Computed values

Neutral Li in an interstitial position in In5AlSb6 (Pm, #6) (24 atoms per supercell) was studied in LDA, where its theoretical gap between filled and empty levels equals 0.000 eV. Within LDA, rock salt CdO is found to have a theoretical gap between filled and empty levels of 0.000 eV. A neutral Ga-site vacancy (site 2 of 2) in ordered In0.5Ga0.5As (R3m, #160) (32 atoms per supercell) was studied in RPBE, where its theoretical gap between filled and empty levels equals 0.000 eV. Within optB88-vdW, a two-dimensional structure of GeSb2Se4 is found to have a theoretical gap between filled and empty levels of 0.100 eV. A neutral Al vacancy in AlGa2N3 (Imm2) (30-atom cell) was studied in PBE0@PBE, where its theoretical gap between filled and empty levels equals 1.562 eV, its net spin moment of the cell equals 3 μB and its largest spin moment on one atom equals 0.230 μB. A neutral As-site vacancy (site 3 of 4) in Ga3Al5As4Sb4 (P3m1, #156) (48 atoms per supercell) was studied in GGA-PBE, where its theoretical gap between filled and empty levels equals 0.000 eV. A neutral Si-site vacancy (site 1 of 6) in ordered Si0.5Ge0.5 (P3m1, #156) (48 atoms per supercell) was studied in GGA-PBE, where its theoretical gap between filled and empty levels equals 0.000 eV. Within GGA-PBE, a Hg-on-Ag substitution in chalcopyrite AgAlTe2 (12.5% Hg doping) is found to have a theoretical gap between filled and empty levels of 0.000 eV. P substituting for Te in W2Se3Te (P3m1) (1 in 4) was studied in HSE03, where its theoretical gap between filled and empty levels equals 0.000 eV. Within r²SCAN0, a Ru-on-Ga substitution (site 1 of 2) in In2Ga2AlP5 (Cm, #8) (1 out of 6) (remark: doubtful: the k-points may have missed a band edge, or a crossing of bands) is found to have a theoretical gap between filled and empty levels of 0.000 eV. Within PBE+D3(BJ), a Sb-on-W substitution (next to 6 Se) in WSSe (P-6m2, #187) (1 out of 12) is found to have a theoretical gap between filled and empty levels of 0.000 eV. A Br-on-Te substitution in 2H-WTe2 (P63/mmc, #194) (1 out of 16) was studied in rev-vdW-DF2, where its theoretical gap between filled and empty levels equals 0.000 eV. A Pd-on-Hf substitution in anatase HfO2 (-0.5% (001) epitaxial strain, dopant fraction 1/10) was studied in PBE0@PBE, where its theoretical gap between filled and empty levels equals 4.330 eV. A Bi-on-S substitution (next to 3 Ti) in TiSnS4 (P-3m1, #164) (-1.2% (0001) epitaxial strain, dopant fraction 1/16) was studied in r²SCANh, where its theoretical gap between filled and empty levels equals 0.000 eV and its largest spin moment on one atom equals 0.194 μB. Within GGA-PBEsol, a neutral F interstitial in NiSi3P4 (I-42m) (32-atom cell) is found to have a theoretical gap between filled and empty levels of 0.000 eV. A Bi-on-Te substitution (6-fold site) in Sn2GeSeTe2 (P3m1, #156) (25% Bi doping) was studied in LDA, where its theoretical gap between filled and empty levels equals 0.000 eV. Within PBE+D3(BJ), neutral Te on the Mo site (next to 3 S and 3 Te) in WMoS3Te (P3m1, #156) (36 atoms per supercell) is found to have a theoretical gap between filled and empty levels of 0.000 eV. A Bi-on-Sn substitution in ZrSnSe4 (P-3m1, #164) (1 out of 4) was studied in PBE0, where its theoretical gap between filled and empty levels equals 0.000 eV. Within r²SCAN, a neutral Sn-on-S antisite in PbSnSSe (R3m) (28-atom cell) is found to have a theoretical gap between filled and empty levels of 0.000 eV. GeBiSb3Te7 (P3m1, #156) was studied in rVV10, where its theoretical gap between filled and empty levels equals 0.200 eV. Substitutional Al in hexagonal-diamond Ge (P63/mmc, #194) (+2.4% equibiaxial strain parallel to (0001), Al doping level 3.12%) was studied in GGA-PBEsol, where its theoretical gap between filled and empty levels equals 0.000 eV. A Pb-on-Ga substitution in ordered In0.5Ga0.5N (I-42d, #122) (1 out of 8) was studied in PBEsol+D3(BJ), where its theoretical gap between filled and empty levels equals 0.000 eV. Within LDA, neutral interstitial Sb in ZnSnSb2 (I-42d, #122) (32 atoms per supercell) is found to have a theoretical gap between filled and empty levels of 0.000 eV. Within GGA-PBEsol, a B-on-C substitution (site 6 of 6) in SnSi5C6 (P3m1, #156) (1 out of 24) is found to have a theoretical gap between filled and empty levels of 0.000 eV. Within HSE06@PBE, a neutral Si-site vacancy in ordered Ge0.5Si0.5O2 (P21, #4) (24 atoms per supercell) is found to have a theoretical gap between filled and empty levels of 2.415 eV, a net spin moment of the cell of 4 μB and a largest spin moment on one atom of 0.588 μB. Within GGA-PBEsol, Fe substituting for Ga (site 1 of 2) in Ga2AlP3 (P3m1) (1 in 8) is found to have a theoretical gap between filled and empty levels of 0.000 eV. N substituting for O (site 3 of 4) in Ge3SiO8 (P2/m) (12.5% N) was studied in LDA, where its theoretical gap between filled and empty levels equals 0.197 eV. Re substituting for Ru in RuAsP (Pmn21) (1 in 8) was studied in GGA-PBE (remark: doubtful: the moment doesn't fit the electron count, so bands are partly filled on this k-mesh), where its theoretical gap between filled and empty levels equals 0.000 eV. Within SCAN, a Ti-on-Ta substitution in ordered Ta0.5Nb0.5P (Imm2, #44) (1 out of 9) is found to have a theoretical gap between filled and empty levels of 0.000 eV. A Cd-on-Ga substitution (site 3 of 4) in Ga2AlAs3 (P3m1, #156) (1 out of 12) was studied in GGA-PBE, where its theoretical gap between filled and empty levels equals 0.000 eV. Within WC, TlAlSSe (R3m) is found to have a theoretical gap between filled and empty levels of 0.000 eV. Within HSE, a neutral B-on-P antisite in AlBNP (P-6m2) (under +1.5% of biaxial strain in the (0001) plane (on the ordered crystal's own axes), 48-atom cell) is found to have a theoretical gap between filled and empty levels of 0.611 eV.